With r²SCAN with the gap of HSE06, with independent particles, we obtain for Al2GeTe (space group I-42d, #122) a highest principal long-wave refractive index of 3.13 and an energy of the single oscillator that stands for its dispersion of 4.1 eV. Calculations on Y4Ti3SnO14 (space group R-3m, #166) with r²SCAN with the gap of HSE06, with independent particles yield a highest principal long-wave refractive index of 2.11 and an energy of the single oscillator that stands for its dispersion of 8.5 eV. With r²SCAN with the gap of HSE06, with independent particles, we obtain for Mg2Ge3O8 (space group P4332) a highest principal long-wave refractive index of 1.76 and an energy of the single oscillator that stands for its dispersion of 11.9 eV. Calculations on LiCa2Nb3O10 (space group P2_1/c, #14) with r²SCAN with the gap of HSE06, with independent particles yield a highest principal long-wave refractive index of 2.07 and an energy of the single oscillator that stands for its dispersion of 8.7 eV. With r²SCAN with the gap of HSE06, with independent particles, we obtain for cubic silver tungsten oxide (gap: own) a highest principal long-wave refractive index of 2.03 and an energy of the single oscillator that stands for its dispersion of 8.8 eV. With r²SCAN with the gap of HSE06, with independent particles, we obtain for strontium orthoarsenate (space group R-3m, #166) a highest principal long-wave refractive index of 1.77 and an energy of the single oscillator that stands for its dispersion of 12.0 eV. Calculations on AgGa2AsSe2 (space group I-4m2, #119) with r²SCAN with the gap of HSE06, with independent particles yield a highest principal long-wave refractive index of 2.92 and an energy of the single oscillator that stands for its dispersion of 2.9 eV. With r²SCAN with the gap of HSE06, with independent particles, we obtain for Cu2MgSiTe4 (space group I-42m, #121) (gap: HSE06) a highest principal long-wave refractive index of 2.96 and an energy of the single oscillator that stands for its dispersion of 3.9 eV. With r²SCAN with the gap of HSE06, with independent particles, we obtain for TiSn2O6 (space group P4_2/mnm, #136) a highest principal long-wave refractive index of 2.16 and an energy of the single oscillator that stands for its dispersion of 8.4 eV. With r²SCAN with the gap of HSE06, with independent particles, we obtain for GaGeO3 (space group P-31m, #162) (gap: HSE06) a highest principal long-wave refractive index of 1.90 and an energy of the single oscillator that stands for its dispersion of 8.3 eV. Calculations on In5As3S3 (space group Cm) with r²SCAN+rVV10 with the gap of HSE06, with independent particles yield a highest principal long-wave refractive index of 2.87 and an energy of the single oscillator that stands for its dispersion of 4.0 eV. With r²SCAN with the gap of HSE06, with independent particles, we obtain for Sr4HfTi3O12 (space group I4mm, #107) a highest principal long-wave refractive index of 2.13 and an energy of the single oscillator that stands for its dispersion of 7.9 eV. Calculations on PZT 75/25 (space group I4mm, #107) with r²SCAN with the gap of HSE06, with independent particles yield a highest principal long-wave refractive index of 2.34 and an energy of the single oscillator that stands for its dispersion of 7.3 eV. Calculations on PbTiO4 (space group I4_1md, #109) with r²SCAN with the gap of HSE06, with independent particles yield a highest principal long-wave refractive index of 2.54 and an energy of the single oscillator that stands for its dispersion of 6.1 eV. With r²SCAN with the gap of VASP's G0W0 from r²SCAN, with independent particles, we obtain for AlTa2O6 (space group P42/mnm) (gap: G0W0) a highest principal long-wave refractive index of 2.77 and an energy of the single oscillator that stands for its dispersion of 3.4 eV. Calculations on InGaO2 (space group Pbca, #61) with r²SCAN with the gap of HSE06, with independent particles yield a highest principal long-wave refractive index of 2.83 and an energy of the single oscillator that stands for its dispersion of 3.4 eV. Calculations on wurtz-stannite copper zinc silicon sulfide with r²SCAN+rVV10 with the gap of HSE06, with independent particles yield a highest principal long-wave refractive index of 2.54 and an energy of the single oscillator that stands for its dispersion of 6.3 eV. Calculations on strontium gallium tantalate (space group P4/mcc, #124) with r²SCAN with the gap of HSE06, with independent particles yield a highest principal long-wave refractive index of 2.02 and an energy of the single oscillator that stands for its dispersion of 9.5 eV.